Simulation summary

We ran LAK on r²SCAN geometries on InGaZnO<sub>4</sub> (R3m) containing 1.4×10²¹ cm⁻³ of P_Zn defects (11.1% of Zn sites) (crystalline, Ga and Zn in distinct layers, ordered neutral dopants, lattice constants fixed at pristine r2SCAN values, dopant site symmetry m, SOC neglected) (remark: not checked against measurements; the host is distorted throughout the cell; another form is close in energy, and other methods may prefer it) and found that its E<sub>F</sub> − E<sub>C</sub> (undoped host with the same number of electrons in jellium) is 1.312 eV.

We ran rev-vdW-DF2 on the band of the Mo-O stretch of O bonded to Mo and W (one mode per cell) at the reacting site after the step MoOCl4 → MoOCl3* + Cl* on pristine W(110) (1.1 nm² supercell) (remark: such values missed their lab check in r2SCAN+rVV10; the product may have lower forms) and found that its harmonic vibrational wavenumber ν̃ is 451 cm^-1.

We ran r²SCAN+rVV10 on rescaled r²SCAN geometries on an interstitial chlorine atom in HfB<sub>2</sub> (hafnium diboride) (space group P6/mmm, no. 191) (lowest-energy site, Cl referenced to gas-phase Cl<sub>2</sub>) (remark: not checked against measurements) and found that its E<sub>sol</sub> (no ZPE) is 12.20 eV and its heat of solution with the ZPE correction calculated in r2SCAN is 12.29 eV.

When a C atom (in C6H18BiClSbSi2; bonded to 3 H and Si; one of 6 alike) of the adsorbed product of the step O-BiCl2* + Sb(SiMe3)3 → O-BiCl(Sb(SiMe3)2)* + SiMe3Cl (earlier: BiCl3 binds at O-H and loses Cl as HCl) on α-cristobalite SiO<sub>2</sub>(101) surface with 4.9 single silanol groups per nm² (coverage 0.61 × 10¹⁴ cm⁻²) is calculated with r²SCAN+rVV10 (remark: the product may have lower forms), the d(C–H) is 1.09 Å, the d(C–Si) is 1.87 Å and the height above the topmost non-hydrogen atom of the adsorbate-free surface is 2.9 Å.